Calculations on gaseous SbH2(OtBu)⁻ (doublet, anion of: (tert-butoxo)dihydridoantimony) with ωB97X-D3(BJ) yield a smallest antimony–hydrogen internuclear separation (central atom to ligand) of 1.716 Å, a longest centre–ligand distance r_max(Sb–H) of 1.811 Å, a Sb–O distance of 2.276 Å, a hydrogen–antimony–hydrogen angle of 85 deg, a smallest ∠(H–Sb–O) of 85 deg and a widest angle at antimony between Sb–H and Sb–O bonds of 142 deg.